Computed values

When YPt2GaSi [P4/nmm] is calculated with r2SCAN (remark: metallic, and in good metals electrons carry most of the heat), the Pugh's ductility index (B/G) is 4.28, the speed of longitudinal sound waves is 4.32 km/s, the transverse sound velocity is 1.82 km/s, the mean acoustic wave velocity is 2.06 km/s, the Debye temperature is 236 K and the lower limit of lattice thermal conductivity is 0.65 W/mK.

When Ba2SrAu2 [P4/mbm] is calculated with r2SCAN, the principal EFG component Vzz at the Ba site is -4.69 ×10²¹ V/m², the Ba quadrupolar asymmetry parameter ηQ is 0.34, the Ba NQCC (absolute value) is 26.7 MHz, the highest Ba NQR frequency is 13.6 MHz, the principal EFG component Vzz at the Sr site is 2.12 ×10²¹ V/m² and the Sr quadrupolar asymmetry parameter ηQ is 0.00.

We ran r2SCAN on Sr2Au7In2 [C2/m] and found that its interband contribution to ε2 at 0.5 eV is 85, its interband contribution to ε2 at 0.75 eV is 62, its interband contribution to ε2 at 1 eV is 39, its interband contribution to ε2 at 1.25 eV is 26, its interband contribution to ε2 at 1.5 eV is 18 and its interband contribution to ε2 at 2 eV is 11.

When KLaVS4 [P-1] is calculated with r2SCAN+rVV10 shifted to the HSE06 gap, the refractive index at 589 nm for light polarized at 37° to a is 2.01, the refractive index n for 589 nm light polarised at 46° to the c axis is 2.41 and the RI at 589 nm (vibration direction 49° from b) is 2.88.

We ran r2SCAN+U on CoNb2O6 [C2/m] and found that its calculated electronic band gap is 2.0 eV.

We ran r2SCAN+rVV10 on K4Dy3PuS8 [R-3m] and found that its volume is 26 Å³/atom.

We ran r2SCAN+rVV10 on Sr2NiSb2 [C2/m] and found that its Sr 4d partial density of states at the Fermi level per eV per Sr atom is 0.22, its Ni 3d partial density of states at the Fermi level per eV per Ni atom is 1.00, its Sb 5s partial density of states at the Fermi level per eV per Sb atom is 0.012 and its Sb 5p partial density of states at the Fermi level per eV per Sb atom is 0.44.

When Na3Y3PuSe8 [R-3m] is calculated with r2SCAN+rVV10, the principal EFG component Vzz at the Na site is -0.088 ×10²¹ V/m², the Na quadrupolar asymmetry parameter ηQ is 0.23, the Na NQCC (absolute value) is 0.222 MHz, the highest Na NQR frequency is 0.112 MHz, the principal EFG component Vzz at the Y site is 1.16 ×10²¹ V/m² and the Y quadrupolar asymmetry parameter ηQ is 0.52.